Simulation summary

With r2SCAN+rVV10, we obtain for Cs2Al5F17 [Cmmm] a volume of 13 Å³/atom. With r²SCAN, we obtain for PaTi2O2 [Cmmm] a volume of 13 Å³/atom. With r2SCAN+rVV10, we obtain for germane [R3] a volume of 9 Å³/atom. With r²SCAN, we obtain for KGaSnSe4 [P2] a volume of 31 Å³/atom. With r²SCAN, we obtain for Li4BaTe3 [Cmcm] a volume of 28 Å³/atom. Calculations on LaBeFeO4 [P63] with r2SCAN+U yield a volume of 13 Å³/atom. With r²SCAN, we obtain for KLaMg4P4 [P2/c] a volume of 23 Å³/atom. With r²SCAN, we obtain for BeB2Se4 [I-4] a volume of 17 Å³/atom. With r²SCAN, we obtain for CaMgCu2P2 [P-3m1] a volume of 17 Å³/atom. With GGA-PBE, we obtain for LiAlSn [P63mc] a volume of 22 Å³/atom. With r²SCAN, we obtain for CsAuHg [Imm2] a volume of 32 Å³/atom. Calculations on Y2Co12Ni5 [Cm] with GGA-PBEsol yield a volume of 12 Å³/atom.